First-principles data

Formula, Space group, System, Method, Remark, Electron work function [eV]
TaNb2W2Mo, -, "(100) film, about 10 Å thick (on the ordered crystal's own axes), with Al for the outermost Mo", HSE06, -, 3.69
In₂AuSc₃(1 0 1) surface, No. 123, 12.7 Å thick, r2SCAN+SOC, -, 3.68
Co₃Fe(11-20) surface, No. 166, 4.9 Å thick, HISS, -, 4.16
Ta3Mo, C2/m, "(100) surface, 4.6 Å film", PBEsol, -, 4.64
Ti₅Se₄(1 0 1) surface, No. 87, 9.7 Å thick, r2SCAN+D3(BJ)-ATM, -, 3.48
NbTiSi₄(0 0 1) surface, No. 12, 14.3 Å thick, r²SCAN, -, 4.44
Ta₂PtS₄Se₂, -, "P_Se center in a sheet, 1 out of 10", PBEsol, doubtful, 5.23
SnAuSc(10-10) surface, No. 186, 7.8 Å thick, HSE06, -, 4.35
Ni₅Si, -, "(010) surface slab, slab thickness of about 11 Å", HSE06, doubtful, 4.06
Ti₂C(10-10) surface, No. 164, 10.5 Å thick, rev-vdW-DF2, -, 3.07
ZrHfCSi, -, "(110) surface slab, thickness t ≈ 12 Å (ordered-cell indices), Al substitution at the outermost Si sites", r²SCAN, -, 4.66
AgBaSi(11-20) surface, No. 194, 8.7 Å thick, r2SCAN+SOC, -, 3.17